DFT results

* orthorhombic RuB2, (100) surface plane, t_film = 5.7 Å: PBEsol surface energy γ 2.88 J/m²
* tetragonal Ti3Nb [I4/mmm], (100) surface plane, t_film = 4.0 Å: PBE surface energy γ 1.60 J/m²
* Rh [Fm-3m], (311) surface, 17.1 Å film: PET-OMAD-S (machine-learned potential) surface energy γ 2.66 J/m²
* tetragonal Cu2TlSe2 [I4/mmm], (100) surface plane, t_film = 3.8 Å: PBE (remark: doubtful: it includes the strain energy of another functional's geometry) surface energy γ 0.27 J/m²
* B1 MgO, (001) surface plane, t_film = 10.6 Å: PBE+D3 surface energy γ 1.29 J/m²; vs expt.: surface energy 1.2 J/m² ((001) face, extrapolated to 0 K, cleavage or contact angle)
* ferroelectric NaNO2, (100) surface plane, t_film = 8.9 Å: LAK (remark: doubtful: it includes the strain energy of another functional's geometry) surface energy γ 0.32 J/m²
* m-ZrO2, (010) surface plane, t_film = 5.2 Å: PBE surface energy γ 2.14 J/m²; vs expt.: ZrO2 (monoclinic, P21/c): mean surface energy 1.9 J/m² (surface enthalpy, derived from experimental data)
* monoclinic HfTiSi2 [P2_1/m], (010) surface plane, t_film = 5.5 Å: r2SCAN surface energy γ 1.93 J/m²